Task: estimate the r2SCAN+rVV10//rev-vdW-DF2 result for the reaction Ru(EtCp)* + O* → Ru(cyclo[C(CHCH3)CHCHCHCH])* + OH* on Ru(0001) (remark: the same calculation in rev-vdW-DF2 missed its lab check; the barrier may be too low, as DFT didn't follow the whole path).
Answer: E_act vs. separately adsorbed reactants 1.64 eV

Task: estimate the r2SCAN result for an In atom (with a share of the trapped electrons; neighbours O at 2.09, 2.13, 2.16, 2.23 and 2.38 Å; nearest metal In at 2.88 Å; 2.01 Å from the defect) at an O vacancy (charge 0; the missing O was bonded to 3 In; nearest metals In at 1.9 Å, In at 2.0 Å, In at 2.1 Å, Zn at 2.9 Å and Ga at 3.4 Å) in amorphous InGaZnO4 (cooled at 3 K/ps) (remark: such values missed their lab check, which had only other elements; a learned potential made the glass).
Answer: ¹¹⁵In nuclear quadrupole coupling constant (C_Q) -128 MHz and EFG tensor asymmetry 0.64

Task: estimate the r2SCAN+rVV10 result for the reaction O-WCl4* + H2O → O-WCl3(OH)* + HCl (co-reactant's ligand exchange; following O-H* + WCl5 → O-WCl4* + HCl; the grafted W is bonded to one O and one OH of the surface) on alpha-cristobalite SiO2 (101) surface, single silanol coverage 4.9 /nm² (1.63 nm² surface cell).
Answer: W-O bond length of the newly formed bond in the product 1.93 Å and H-O bond length of the newly formed bond in the product 0.97 Å

Task: estimate the r2SCAN result for an In atom (bonded to 6 O; 3.54 Å from the defect) at interstitial H (charge -1; as H on metal; nearest metals In at 1.9 Å, Zn at 2.0 Å, In at 2.0 Å, Ga at 3.2 Å and In at 3.5 Å) in amorphous 4:1:1 indium-gallium-zinc oxide (remark: not checked against measurements; a learned potential made the glass; usually not the lowest form at this charge; without the cell's charged background, about 0.2 eV higher per unit of positive charge; with the core hole its sign may differ).
Answer: In 1s XPS binding energy shift (initial-state approximation) referenced to the mean of all In sites in the defect-free film 0.07 eV and ΔEB(In 1s, initial state) with respect to the same site in the defect-free cell 0.03 eV

Q: What does LC-ωPBE-D3(BJ)/SMD//B3LYP-D4 give for TiF3–OTi(OH)3 + H3O⁺(aq) (Ti–O acid hydrolysis, TiO2 cluster model) (reactants plus 3 explicit H2O, etchant conc. 1 M, hydrolysis route) (remark: this method missed its lab check; probably too high, as the hydronium must stay beside the bond; the metal has fewer neighbors than in many solids, so may react far more easily than its film; the metal may hold too few waters; ωB97M-V's barriers on metals are below measured ones; forms with a further bridge, which can be much lower, were left out)?
A: The overall free-energy barrier ΔG‡ (25 °C, largest climb from the reactants or any earlier minimum) is 51.1 kJ/mol and the log10(k_Eyring/s⁻¹) per bond at 25 °C with 1 mol/L etchant is 3.8.

Q: What does transition-state theory on optB88-vdW//r2SCAN+rVV10 (no better than guessing on published processes) give for the initial uptake of MoO2Cl2 after the inhibitor (dimethylamino)trimethylsilane (100 Pa; a layer with a one-molecule gap in each cell wherever it stays) on clean Mo(110) vs. AlN(0001) with 75% of the top-layer Al atoms capped by NH2 and the other 25% by NH3 (P_prec = 10 Pa) (remark: r2SCAN+rVV10 missed its lab check on sticking probabilities; first steps on ideal surfaces, not a film's selectivity; the limits are for a further step that takes 1 s or no time; this approach missed its lab check on selectivity; uptake on AlN is rough; uptake on Mo(110) may be too high)?
A: The lower bound on the orders of magnitude by which uptake is faster on Mo(110) than on AlN at 250 °C is 3.0, the lower bound on the orders of magnitude by which uptake is faster on Mo(110) than on AlN at 400 °C is 3.7, the lower bound on the orders of magnitude by which uptake is faster on Mo(110) than on AlN at 550 °C is 4.0, the upper bound for the uptake rate on Mo(110) relative to that on AlN, as log10, at 250 °C is 6.0, the upper bound for the uptake rate on Mo(110) relative to that on AlN, as log10, at 400 °C is 5.9 and the upper bound for the uptake rate on Mo(110) relative to that on AlN, as log10, at 550 °C is 5.9.

Q: What does rev-vdW-DF2 give for the reaction star-C4* → CCC* + C* on Si-terminated IrSi(011) (axes b < a < c) (star-C4: three bare carbon atoms around a fourth)?
A: The C–C separation in the transition state of the bond undergoing scission is 2.21 Å, the imaginary frequency of the transition state (magnitude, rigid slab) is 425 1/cm, the total net Bader charge of the adsorbed species in the TS geometry is -2.00 e and the zero-point energy correction to the forward activation energy is -0.08 eV.

Q: What does rev-vdW-DF2 give for cyclic CCHCHCHCH adsorbed on the Ir(111) surface?
A: The Bader net charge Q_ads is -0.27 e, the ΔWF on adsorption, 1.03 nm² per adsorbate is -0.92 eV and the harmonic ν_max of the adsorbate is 3089 1/cm.

Q: What does PBEsol on r2SCAN geometries give for substitutional molybdenum on the titanium site (MoTi) in Ti2AlC (P6_3/mmc, No. 194) (remark: not checked against measurements)?
A: The dissolution energy of Mo with elemental bulk Mo and Ti as reference states is 0.56 eV.

Q: What does harmonic transition-state theory on optB88-vdW//rev-vdW-DF2 give for the elementary step Ta(CH3O)2* + * → Ta(CH3O)* + CH3O* on Si-terminated TaSi2(10-12) (remark: the same calculation in rev-vdW-DF2 missed its lab check on barriers)?
A: The log10 of the forward rate coefficient in s⁻¹ at 200 °C is 11.4, the log10 of the forward rate coefficient in s⁻¹ at 300 °C is 11.7, the log10 of the forward rate coefficient in s⁻¹ at 400 °C is 11.9 and the log10 of the backward rate constant in site⁻¹ s⁻¹ at 300 °C and unit coverages is 10.4.

Q: What does PBEsol ΔSCF on r2SCAN+rVV10 geometries give for a surface Ru atom (bonded to 6 Al and 4 Ru, and to Cl of the adsorbate; 0.2 Å above the adsorbate-free surface's top heavy atom; one of 4 alike) beside intact adsorbed HfCl4 on clean RuAl(110) slab (at a coverage of 1.00/nm²) (remark: its lab check passed, but had no case like this; at best metastable, as a reacted form is lower)?
A: The ΔBE(Ru 3d5/2) vs. the substrate peak is 0.19 eV.

Q: What does LDA give for orthorhombic Pca2₁ HfO2 ((101)-oriented film at -2% biaxial strain, lowest unconstrained polarization-switching path found for 32 formula units) (remark: not checked against measurements; the saddle is unconfirmed; its saddle is one of uniform reversal)?
A: The ΔEsw (switching barrier) is 52.1 meV per formula unit.

Task: estimate the rev-vdW-DF2//r2SCAN+rVV10 result for the reaction MoOF4 → MoOF3* + F* on bare (110) face of molybdenum (1.12 nm² supercell) (remark: not checked against measurements).
Answer: ΔE, separated reactants → adsorbed products, annealed surface -4.22 eV

Q: What does binary-encounter-Bethe (BEB) theory on Hartree-Fock orbitals with an ωB97M-V threshold give for gaseous Ir(CO)(NO) (name: carbonyl(nitrosyl)iridium) (remark: not checked against measurements; its ionization threshold is unsure; Hartree-Fock's electronic state may differ from DFT's)?
A: The total ionisation cross section σ_ion for 10 eV electrons is 0.197 Å², the total ionisation cross section σ_ion for 12 eV electrons is 0.918 Å², the total ionisation cross section σ_ion for 15 eV electrons is 2.25 Å², the total ionisation cross section σ_ion for 20 eV electrons is 4.17 Å², the total ionisation cross section σ_ion for 30 eV electrons is 7.46 Å² and the total ionisation cross section σ_ion for 50 eV electrons is 10.4 Å².

Task: estimate the LAK on r2SCAN geometries result for an O atom (bonded to 1 Ga and 3 Zn; 2.81 Å from the defect) at interstitial H (charge -1; as H on metal; nearest metals Zn at 1.7 Å, Zn at 1.8 Å, Zn at 2.2 Å, Zn at 2.7 Å and Zn at 2.9 Å) in amorphous 1:1:4 indium-gallium-zinc oxide (remark: such values missed their lab check; a learned potential made the glass; usually not the lowest form at this charge).
Answer: C_Q (e²qQ/h) of ¹⁷O -1.28 MHz

Q: What does ωB97X-D3(BJ) give for gaseous MeCHO (name: acetaldehyde)?
A: The r_min(C–H bond) is 1.090 Å, the length of the longest C–H bond is 1.111 Å, the C–C separation is 1.503 Å and the bond length r(C-O) is 1.203 Å.